formula & symmetry & system & functional & defect formation energy [eV] \\
\hline
NaAlI4 & Pnma & neutral Na vacancy, 24-atom cell, from the pure elements & PBEsol & 3.40 \\